Calculated properties

With GW (G₀W₀@r2SCAN), we obtain for monoclinic BaW<sub>2</sub>TeO<sub>9</sub> (P2<sub>1</sub>) a theoretical band gap of 5.27 eV.

With hybrid DFT (HSE06), we obtain for orthorhombic Ba<sub>3</sub>Ru<sub>2</sub>O<sub>7</sub> (Cmmm) a theoretical band gap of 0.00 eV.